DFT results

SCAN+rVV10 run on Bi3 Sb1 Sc2 Te9 [P1], neutral vacancy on the tellurium sublattice (site 4 of 9), calculated in a cell of 30 atoms finished: calculated widest gap near the Fermi level = 0.410 eV, calculated gap between filled and empty levels = 0.410 eV
HSE06 run on GaB2P3 [P3m1], neutral P vacancy (site 5 of 6), 48-atom cell finished: calculated widest gap near the Fermi level = 0.264 eV, calculated gap between filled and empty levels = 0.000 eV
HSE06 run on Zr2Co2Au [P4/mbm] finished: density of states within about 0.4 eV of the Fermi level = 0.639 states/eV per atom
LDA run on TiSn2S2Te4 [C2/m] finished: calculated band gap = 0.00 eV
BLYP run on Au2 Mg1 Sc2 (1 0 0) surface [P4/mbm], 7.6 Å thick film finished: work function = 2.80 eV
r²SCAN run on Ge4 Pd1 Pt1 [R-3m], neutral germanium on the palladium site, calculated in a cell of 24 atoms finished: mean outward shift of the defect site's first shell of neighbours = 0.078 Å, largest shift of a host atom = 0.079 Å
r2SCAN+SOC run on C6 Nb2 Ta3 V1 [C2/m], neutral vacancy on the carbon sublattice (site 2 of 2), calculated in a cell of 36 atoms finished: density of states within about 0.4 eV of the Fermi level = 0.385 states/eV per atom
PET-OMat-S (machine-learned potential) run on Ba4SnSi3Ge4 [P1] finished: transverse speed of sound in a polycrystal = 2.218 km/s, elastic Debye temperature = 239.5 K